Simulation summary

Ba4CaSn3O12 (Im-3m) was studied in r²SCAN, where its V<sub>zz</sub>(Ba) equals 1.48 ×10²¹ V/m², its EFG asymmetry parameter η at the Ba site equals 0.00, its size of the Ba NMR quadrupolar coupling C<sub>Q</sub> equals 8.43 MHz, its Ba NQR frequency ν<sub>NQR</sub> (highest line) equals 4.22 MHz, its V<sub>zz</sub>(Ca) equals 0.00 ×10²¹ V/m² and its V<sub>zz</sub>(Sn) equals -18.3 ×10²¹ V/m².